At the SCAN level, Ti₂N₂Se (space group P6₃/mmc, #194) shows a density of states N(E) averaged over approximately EF ± 0.2 eV of 0.082 states/eV per atom. At the DFT (PBEsol) level, Ir3Al (space group I4/mcm) (-1% biaxial strain in the (001) plane) shows a density of states N(E) averaged over approximately EF ± 0.2 eV of 0.744 states/eV per atom, an energy relative to the unstrained structure of 4.023 meV/atom and an average in-plane stress (tensile positive) of -5.041 GPa. At the r2SCAN+rVV10 level, Rh6PtCu (space group C2/m) (on the lattice of Rh6NiCu) shows a density of states N(E) averaged over approximately EF ± 0.2 eV of 1.122 states/eV per atom. At the DFT (PBEsol) level, Rb₂Cu₂HfTe₄ (space group C2/m, #12) shows a density of states N(E) averaged over approximately EF ± 0.2 eV of 0.117 states/eV per atom. At the DFT (r2SCAN) level, Rb2VBr5 (space group I4mm) (-2.4% uniaxial strain along [001]) (remark: doubtful: the average over energy may be far from the value at the Fermi level itself, and can even change the other way) shows a density of states N(E) averaged over approximately EF ± 0.2 eV of 0.696 states/eV per atom. According to DFT (r2SCAN), NiCuAsO (space group P4/nmm, #129) (remark: doubtful) has a density of states N(E) averaged over approximately EF ± 0.2 eV of 0.599 states/eV per atom. According to AM05, Ir₈Cu (space group I4/mmm, #139) has a density of states N(E) averaged over approximately EF ± 0.2 eV of 1.138 states/eV per atom. According to DFT (PBEsol), V5Ga4 (space group I4/mmm) (on the lattice of V5Al4) has a density of states N(E) averaged over approximately EF ± 0.2 eV of 0.533 states/eV per atom. According to DFT (LDA), Y₂CoPdC (space group P4/mmm, #123) ((001) biaxial strain, ε∥ = +2%, ε⊥ = 0) has a density of states N(E) averaged over approximately EF ± 0.2 eV of 0.487 states/eV per atom. At the r2SCAN-L level, Zr₃NbTi₂Ge₄ (space group Amm2, #38) (biaxial ε∥ = -0.8%, (100) plane) shows a density of states N(E) averaged over approximately EF ± 0.2 eV of 0.823 states/eV per atom. According to DFT (r2SCAN), Mg₄Pd₃In (space group P4/mmm, #123) has a density of states N(E) averaged over approximately EF ± 0.2 eV of 0.320 states/eV per atom. At the hybrid DFT (HSE06) level, TiNb₄Mo (space group F4̄3m, #216) (with the lattice vectors of TiV₄Mo) shows a density of states N(E) averaged over approximately EF ± 0.2 eV of 0.549 states/eV per atom, an arithmetic mean of the Voigt and Reuss shear moduli of 80.40 GPa, an aggregate Young's modulus Y (VRH) of 226.4 GPa, an elastic stiffness c11 of 525.2 GPa, an elastic stiffness c12 of 350.6 GPa and an elastic stiffness c44 of 76.09 GPa. According to hybrid DFT (HSE06), Zr2TiCN2 (space group P3m1) has a density of states N(E) averaged over approximately EF ± 0.2 eV of 0.240 states/eV per atom. According to DFT (PBEsol), MnCoP (space group P6̄2m, #189) (with the lattice vectors of MnRhP) has a density of states N(E) averaged over approximately EF ± 0.2 eV of 0.584 states/eV per atom, an electron spin polarization in an energy window around EF of -61.42 %, an arithmetic mean of the Voigt and Reuss shear moduli of 63.77 GPa, an aggregate Young's modulus Y (VRH) of 152.6 GPa, an elastic stiffness c11 of 172.9 GPa and an elastic stiffness c12 of 39.20 GPa. According to DFT (PBEsol), TiCoSi (space group P6̄2m, #189) has a density of states N(E) averaged over approximately EF ± 0.2 eV of 0.723 states/eV per atom. At the WC level, Co7Cu (space group Fm-3m) shows a density of states N(E) averaged over approximately EF ± 0.2 eV of 1.139 states/eV per atom, an electron spin polarization in an energy window around EF of -72.99 % and a maximum local spin moment of 1.615 μB.